1. SrCa2F6 (space group I4/mmm): GW (G0W0 from PBEsol) calculated band gap 10.38 eV
2. beta-gallium(II) sulfide (space group P63/mmc): GW (G0W0 from PBEsol) calculated band gap 2.36 eV [measured: band gap = 2.5 eV]
3. fcc Ca (space group Fm-3m), at 4 GPa: DFT (LDA) calculated band gap 0.00 eV [measured: Ca (fcc, Fm-3m) at ambient pressure: band gap = 0 eV (a metal, no gap)]
4. manganese(III) oxide (Mn2O3) (space group Cmcm): DFT (PBE) calculated band gap 0.00 eV [measured: Mn2O3 (ζ, perovskite, P-1): band gap = 0.45 eV (direct)]
5. Cd4SSe2Te (space group P3m1): hybrid DFT (HSE06) calculated band gap 0.63 eV
6. VTaSi2 (space group Pmm2): SCAN calculated band gap 0.00 eV
7. ZrW3Si4 (space group Pmm2), +1% axial strain along [010] at fixed cross-section: DFT (PBE) calculated band gap 0.00 eV
8. ordered Ge0.625Sn0.375 (space group P3m1), -3% biaxial strain parallel to (11-20), zero out-of-plane strain: PBE+D3 calculated band gap 0.00 eV
9. ordered Li3P0.5As0.5 (space group P-6m2), +4.5% biaxial strain parallel to (10-10), zero out-of-plane strain: GW (G0W0 from PBE) calculated band gap 1.36 eV
10. HfSnS2Se2 (space group Cm), +0.8% (001) biaxial strain: DFT (PBE) (remark: doubtful: so small a gap may close between the k-points) calculated band gap 0.03 eV
11. Ru2Hg2O7 (space group Fd-3m): PW91 calculated band gap 0.00 eV
12. Ag3Bi2 (space group P-3m1): PW91 calculated band gap 0.00 eV